crystal	space group	system	method	remark	result
bare Ru(0001) surface	-	one impact of a neutral 15 eV Ar atom, incident along the normal, aimed at a point 0.1 Å from the middle of the widest gap between the top atoms, on a line that passes 1.46 Å from Ru at the top and 1.58 Å from Ru at the top, slab at 0 K	r2SCAN molecular dynamics	one trajectory, not a mean	E_kin of the remaining atoms at the final time step (196 fs) 5.49 eV; rise in the system's potential energy when the run ends at 196 fs 4.44 eV; accumulated damping loss E_damp to the surrounding solid at the last time step (t = 196 fs) 0.72 eV
Ge(OSiH3)2(SiH3)-SiH3 + CH3C(O)OOH reaction in water (Ge–Si bond oxidation, cluster model of SiGe under native oxide)	-	stepwise oxidation mechanism, 3 additional explicit waters, etchant concentration 1 mol/L	ωB97M-V/SMD//B3LYP-D4	this method missed its lab check; ωB97M-V's barriers for Ge and SiGe are far above those from measured etch rates	Gibbs free energy of activation ΔG‡ at 25 °C for the greatest climb from the reactants or any previously reached minimum 82.0 kJ/mol; base-10 logarithm of the per-bond Eyring rate in s⁻¹ at 25 °C and an etchant concentration of 1 mol L⁻¹ -1.6; dilute-limit log k at 25 °C (k = second-order Eyring rate constant per bond in M⁻¹ s⁻¹) -1.6
gas-phase ligand exchange SiH3N(CH3)2 + SiH3N(CH3)2 → SiH2(N(CH3)2)2 + SiH4	-	-	PW6B95-D3(BJ)//ωB97X-D3(BJ)	not checked against measurements	activation enthalpy ΔH‡ at 298 K for the singlet pathway from isolated reactants 64.8 kJ/mol
amorphous InGaZnO4 (cooled at 3 K/ps)	-	In atom (bonded to 4 O and 1 H; to 5 O without the defect; 2.06 Å from the defect) at an O vacancy holding one H (charge +1; as H on metal; the missing O was bonded to 1 In, 1 Ga and 2 Zn; nearest metals Zn at 1.8 Å, In at 2.2 Å, Zn at 2.3 Å, Zn at 3.0 Å and Ga at 3.1 Å)	DFT (r2SCAN)	such values missed their lab check, which had only other elements; a learned potential made the glass	¹¹⁵In C_Q -204 MHz; η (EFG) 0.41
an SnS-type monolayer of GeS	-	at +2% strain along the armchair axis with the other axis held, in a form with no polar shift, on the polar form's lattice	DFT-PBEsol	not checked against measurements	total energy with respect to the polar structure 149.50 meV per 4-atom cell
a-SiCN:H with 21 at.% H (modeled as Si46N32C26H28)	-	reaction Si-C + H2O → Si-OH + H-C of one molecule with one Si-C bond, for one 1.92 Å Si–C bond selected for low transition-state energy, attacked Si coordinated by 2 N and 2 C, leaving C by 1 H and 3 Si, at 84°, 111° and 113° to the breaking bond	r2SCAN on r2SCAN+rVV10 geometries	the same calculation in r2SCAN+rVV10 missed its lab check on reaction energies; the glass is a bond-switching model; this glass's gap and easiest reactions may be those of defects; counted from a lower form of the glass	E(product) − E(empty glass) − E(free molecule) -1.51 eV
[BF(OH)2](aq) + H2O ⇌ [BF(OH)3]⁻(aq) + H⁺(aq)	-	-	PBE0-D3(BJ)/SMD//B3LYP-D4 with no outer waters and a literature proton hydration energy	the same calculation in ωB97M-V/SMD missed its lab check; the method's mean absolute error on like measurements is 4.1 log units	pKa (25 °C) 7.6
a free-standing (111) film of 2 cation layers cut from polar orthorhombic (Pca21) HfO2	-	polar axis c, with 4 × (O replaced by 2 F) on each face per 45 Å² cell, faces named by its polarization as cut	r2SCAN+rVV10	not checked against measurements; the film left that phase as it relaxed, and what it became depends on the search; the phase may yet survive in DFT	mean bond length of F bound to 1 cation (at the polarization's negative face) 1.88 Å; mean Bader charge of F bound to 1 cation (at the polarization's negative face) -0.65 e; average bond length d_avg of F coordinated to 2 metal atoms at the surface with negative polarization charge 2.12 Å; average Bader charge of 2-fold cation-coordinated fluorine at the negatively polarized surface -0.74 e; average bond length d_avg of F coordinated to 3 metal atoms at the surface with negative polarization charge 2.30 Å; average Bader charge of 3-fold cation-coordinated fluorine at the negatively polarized surface -0.76 e
ferroelectric LiTaO3	-	Mo_Li, atoms exchanged with reservoirs of the pure elements	r2SCAN with HSE06 band edges	an unsure finite-size correction; not checked against measurements	ΔH_f (E_F = E_VBM + E_g/2) 0.84 eV; favored charge state for the Fermi level at the gap center 4 e
gaseous WHF4	-	name: tetrafluorohydridotungsten	ωB97X-D3(BJ)	-	zero-point vibrational energy (ZPVE) 0.443 eV; ω_min (harmonic) 133 cm-1; largest harmonic wavenumber 2164 cm-1
amorphous SiO2 of low density	-	one Kr atom, at one cell's bottleneck, in a ring of 8 Si and 8 O atoms, centred 2.36 Å from the nearest atom of the undisturbed glass, closest contact Kr to O 2.78 Å	rev-vdW-DF2 on r2SCAN+rVV10 geometries	not checked against measurements; the glass is a bond-switching model	permeation barrier (highest point on the lowest-barrier path through the glass, relative to the free gas) 1.07 eV; overall diffusion barrier along the optimal minimum-energy path (MEP) through the glass, referenced to the lowest-energy site 1.30 eV
SiGe model cluster Ge(OH)2F-SiH3 at the second transition state of its germanium–silicon bond scission by HF in aqueous medium	-	3 further explicit waters, etchant at 1 mol/L, associative path; at this point: Ge-Si breaks and H transfer	B3LYP-D4/C-PCM	-	Ge–Si(leaving group) distance 2.660 Å; absolute value of the imaginary frequency 1185 cm-1
the reaction Ir(CH2CHCH2)(CO)3* → Ir(CH2CCH2)(CO)3* + H* on Ir(211)	-	-	rev-vdW-DF2	it probably has a faster way to split	carbon-hydrogen distance in the activated complex (bond being broken) 1.44 Å; TS imaginary mode frequency with a frozen slab (absolute value) 602 cm-1; net charge on the adsorbate at the saddle point (Bader partitioning) -0.35 e; zero-point energy contribution to the forward activation barrier -0.08 eV
interstitial H near the interface of SiO2 on Si(110)	-	0.1 Å into the Si from interface 2, bonded to 2 Si at charge +1, bonded to 1 Si at charge -1	DFT (r2SCAN)	one site in one model; its depth differs with its charge; the same calculation in HSE06 missed its lab check	defect effective U parameter centered on charge state 0 -0.29 eV
wurtzite AlN with Be on 16.7% of the cation sites and Zr on 16.7% of the cation sites	-	stress-free, one quasi-random Al32Be8Zr8N48 cell, single domain	DFT-PBEsol	not checked against measurements	piezoelectric constant e33 2.41 C/m2; piezoelectric constant e31 -0.50 C/m2; piezoelectric constant e15 -0.21 C/m2; e31,f -1.74 C/m2
Si(100)-(2×1), with one H on each dimer atom	-	etch step (*Si)2(*SiH)SiH + CF2(g) → (*Si)2SiH-CF2-*SiH (CF2 inserting into the Si-Si dimer bond), 1.18 nm² cell	r2SCAN+rVV10	-	Si-C distance at the transition state (a bond that the reaction forms, shorter of two) 2.10 Å; Si-C distance at the transition state (a bond that the reaction forms, longer of two) 2.85 Å; Si-Si distance at the transition state, a bond that the reaction breaks 2.60 Å; lower bound on ν‡, the imaginary frequency at the saddle point 95 cm-1
clean TiN(100)	-	tricarbonyl(trimethylenemethane)ruthenium adsorbed on a full inhibitor layer of N,N-dimethylaniline (bound by PhNMe2 → C8H10N* + ½ H2; 2.2 per nm²), less one molecule per cell,, 1.78 nm² supercell	transition-state theory on r2SCAN+rVV10	not checked against measurements; its electronic state is in doubt; with estimated vibrations	Arrhenius activation energy E_a,des for desorption of the intact molecule, T = 250 °C 1.06 eV; log10(A_des / s⁻¹) for molecular desorption at 250 °C 19.3; log10 of the rate coefficient for molecular desorption in s⁻¹ at 150 °C 6.7; log10 of the rate coefficient for molecular desorption in s⁻¹ at 250 °C 9.1; log10 of the rate coefficient for molecular desorption in s⁻¹ at 350 °C 10.7
alpha-Ga2O3	#167	W_i	DD-RSH-CAM	a lower state may be missing; spin-orbit coupling matters here, and is left out; less sure for a partly filled d or f shell; the host's gap may be too wide; this method missed its lab check	(+3/+2) level relative to the valence band maximum 4.01 eV; (+3/+2) level's depth below the conduction band minimum 1.89 eV
aqueous-phase silicon–nitrogen bond hydrolysis assisted by H3PO4 in silicon nitride modeled as the SiF3-NH2 cluster	-	with 3 extra explicit water molecules and 1 M etchant, via an associative route	PBE0-D3(BJ)/SMD//B3LYP-D4	this method missed its lab check	relative Gibbs energy of the pre-reactive complex (25 °C, separated reactants as zero) 29.1 kJ/mol; Gibbs energy change from the separated reactants to the first intermediate (adduct) at 25 °C 20.4 kJ/mol; ΔG(IM2) relative to isolated reactants (adduct, T = 25 °C) -38.2 kJ/mol; free energy at 25 °C of the third activated complex (cleavage of the Si-N bond) with the separated reactants taken as zero 10.2 kJ/mol; Gibbs free energy of the product complex relative to the separated reactants at 25 °C -63.3 kJ/mol
NbH3 on Si-terminated NbSi2(10-12)	-	-	rev-vdW-DF2	the surface itself rearranges	nearest surface Si distance from adsorbate Nb 2.53 Å; shortest bond from adsorbate Nb to surface Nb 2.69 Å; nearest surface Nb distance from adsorbate H 1.93 Å; longest niobium-hydrogen bond length in the adsorbate 2.08 Å
the gas-phase dissociative electron attachment e⁻ + SiHCl2Br → SiHClBr + Cl⁻	-	-	PBE0-D3(BJ)//ωB97X-D3(BJ)	not checked against measurements	thermochemical threshold E_th(0 K) 1.04 eV
gas-phase dissociative ionization e⁻ + InMe(NCO) → InMe⁺ + NCO + 2 e⁻	-	-	CCSD(T)//ωB97X-D3(BJ)	not checked against measurements	thermochemical threshold E_th(0 K) 10.00 eV
an isolated pair of neutral Co and Zr atoms	-	lowest electronic state found, spin-unrestricted	scalar-relativistic r2SCAN	-	S² expectation value at an internuclear distance of 0.25 Å 0.75; S² expectation value at an internuclear distance of 0.3 Å 0.76; S² expectation value at an internuclear distance of 0.35 Å 0.76; S² expectation value at an internuclear distance of 0.4 Å 0.76; S² expectation value at an internuclear distance of 0.45 Å 0.76; S² expectation value at an internuclear distance of 0.5 Å 0.76
wurtzite Al0.67Sc0.33N with hafnium substituted on 6.25% of cation sites and a compensating cation-vacancy concentration of 2.08% of cation sites	-	cell and ions relaxed to zero stress, single Al28Sc16Hf3N48 SQS cell	DFT-PBEsol	not checked against measurements	cell length a 3.319 Å; c-axis lattice parameter 4.912 Å
gas-phase reaction CrO2(OH)2 → CrO2(OH) + OH	-	-	ωB97M(2)//PBE0-D3(BJ)	not checked against measurements	BDE at 298 K 380.6 kJ/mol
O vacancy with 2 added H atoms near the amorphous Al2O3/amorphous InGa3Zn2O8 interface	-	a-InGa3Zn2O8 side of interface 1, d = 0.3 Å	DFT (r2SCAN)	one site in one model; one charge is only metastable; the glass itself may hold the carrier; the same calculation in HSE06 missed its lab check	thermodynamic charge-state transition energy (+2/0) measured from the valence band top of amorphous InGa3Zn2O8 2.39 eV
gas-phase reaction SnCl4(NHMe2) → SnCl4 + HNMe2	-	-	a collision-limit estimate on ωB97M(2)//PBE0-D3(BJ)	not checked against measurements	upper bound on log10(k∞/s⁻¹) at 200 °C 9.3; upper bound on log10(k∞/s⁻¹) at 300 °C 10.8; upper bound on log10(k∞/s⁻¹) at 400 °C 11.9
SiF4/TiSi2(021) adsorption system (C49 phase, Si outermost layer, axes ordered a < c < b)	-	-	optB88-vdW//rev-vdW-DF2	the same calculation in rev-vdW-DF2 missed its lab check	energy of adsorption (negative = exothermic) -0.26 eV; formation energy relative to HF(g), SiH4(g) and H2(g) -5.62 eV
4H-SiC	-	B_Si-F_C pair, 4H polytype, charge 0, Cs symmetry, atom: the defect's B, with 3 C as neighbours	DFT (r2SCAN)	-	highest local vibrational mode (LVM) frequency with only this atom allowed to move 750 cm-1; single-atom vibrational frequency along the axis of intermediate stiffness with all other atoms frozen 715 cm-1; lowest vibrational wavenumber from the single-atom partial Hessian (all other atoms frozen) 604 cm-1
CH3OH* dissociation into CH3* and OH* on F-precovered Mo(110) (10.7 F/nm²)	-	surface cell area 1.12 nm²	harmonic transition-state theory on r2SCAN+rVV10//rev-vdW-DF2	the same calculation in rev-vdW-DF2 missed its lab check on clean surfaces' barriers; the layer has a lower arrangement that the search missed; counts from the reactant's rearranged layer; the top may be too high, as its layer is in a higher form than the reactant's; any barrier to entering the layer is left out	log10 γ (reaction probability per gas-phase collision with the surface, no blocking by the layer, 300 °C) -0.4
isolated Rh adatom on the clean (001) surface of tetragonal β-Mo2N-type W2N	-	-	transition-state theory on r2SCAN+rVV10 with rev-vdW-DF2's prefactor	this method missed its lab check on barriers; the slab's magnetism may be an artefact; the surface is metastable, as it has a lower form	jump rate per path along the easiest diffusion direction at 25 °C 1.7e-07 s⁻¹; jump rate per path along the easiest diffusion direction at 100 °C 0.0010 s⁻¹; jump rate per path along the easiest diffusion direction at 250 °C 20 s⁻¹; jump rate per path along the easiest diffusion direction at 400 °C 4900 s⁻¹
gas-phase reaction BH2Me → BHMe + H	-	-	ωB97M(2)//PBE0-D3(BJ)	not checked against measurements	BDE at 298 K 437.0 kJ/mol